First-principles data

Calculations on YScCu2O4 (P-3m1) (-2.4% biaxial strain in the (0001) plane) with HSE06+BSE yield an E$_b$ (lowest direct exciton) of 0.459 eV and a BSE refractive index at 589 nm of 2.391.

Calculations on BaCu2SnGe (I4mm) (+2.4% biaxial strain in the (001) plane) with DFT (PBEsol) yield a density of states within about 0.2 eV of the Fermi energy of 0.440 states/eV per atom, an energy difference ΔE with respect to the unstrained lattice of 8.719 meV/atom and a ⟨σ$_∥$⟩ (tension positive) of 2.635 GPa.

Calculations on MoCu$_3$ (Pmmn) with BEEF-vdW yield a volume per atom of 13.2 Å^3/atom.

With vdW-DF-cx, we obtain for HfTi$_2$Se$_6$ (C2/m) (remark: doubtful: it includes the strain energy of another functional's geometry) an enthalpy of formation of -1.25 eV atom⁻¹.

With DFT (PBEsol), we obtain for Ni$_2$InCuSn$_4$ (P-3m1) (remark: without LO-TO splitting) a highest optical phonon frequency at Γ of 234 cm-1.

With DD-RSH-CAM, we obtain for thortveitite-type zinc pyrovanadate (under +1.8% shear between [010] and [100]) a theoretical direct band gap of 5.527 eV.

With DFT (PBEsol), we obtain for trimanganese silicide (Fm-3m) (+1% (001) biaxial strain) (remark: doubtful) a density of states within about 0.2 eV of the Fermi energy of 0.971 states/eV per atom, a Fermi-surface average of v$_F$ of 1.766 10⁵ m/s, a DOS spin polarization near E$_F$ of 75.65 %, a max. atomic spin moment m$_s$ of 2.289 Bohr magnetons, a MAE (positive for easy axis) of -0.005 meV/atom and a MAE per unit volume (positive for easy-axis anisotropy) of -0.078 MJ/m³. Measurements on unstrained Mn3Si (D0_3, Fm-3m) find an ordered moment of 0.19 μB (for Mn, 4.2 K, B/D sites).

With DFT (LDA), we obtain for Au$_4$Cu$_4$Ge (I4/mmm) a density of states within about 0.2 eV of the Fermi energy of 0.293 states/eV per atom.

With DFT (LDA), we obtain for HgZn$_2$S$_2$Se (P3m1) (remark: without LO-TO splitting) a highest optical phonon frequency at Γ of 326 cm-1.

Calculations on Ti$_2$Se (P6$_3$/mmc) with AM05 yield a density of states within about 0.2 eV of the Fermi energy of 0.593 states/eV per atom.

Calculations on MnFe$_3$B$_4$ (C2/c) with MACE-MPA-0 (machine-learned potential) yield a G$_H$ of 176.8 GPa, an isotropic Young's modulus in the Voigt–Reuss–Hill (VRH) scheme of 418.1 GPa, a maximum phonon frequency at Γ (simulation cell) of 724.0 cm-1, an energy difference ΔE with respect to the Pmm2 ordered configuration of 6.980 meV/atom, a ν$_{VRH}$ of 0.183 and an isotropic aggregate V$_P$ of 8.011 km/s.

With PET-OMat-S (machine-learned potential), we obtain for LiVRuSi (F-43m) (cell parameters taken from LiTaRuSi) a bulk modulus of 112 GPa.